Q: What does PBEsol give for trigonal Li₃Ag₃PAs (P3m1) (at 10 GPa)?
A: The density of states within about 0.2 eV of the Fermi energy is 0.062 states/eV per atom.

Task: estimate the rSCAN result for Cr4GaAlC2 (P-6m2) (-1% biaxial strain in the (0001) plane).
Answer: density of states within about 0.2 eV of the Fermi energy 0.741 states/eV per atom

Q: What does PBEsol give for orthorhombic MoZrS₄ (Cmmm) (at 1 GPa)?
A: The density of states within about 0.2 eV of the Fermi energy is 0.721 states/eV per atom.

Q: What does WC give for a sheet of TiReS2Se2?
A: The density of states within about 0.2 eV of the Fermi energy is 0.333 states/eV per atom.